Simulation summary

r2SCAN gives substitutional Mg on the Al site in ordered In0.5Al0.5P0.5As0.5 [Pmm2, No. 25] (1 in 8) (remark: doubtful) a substitution energy of 0.78 eV.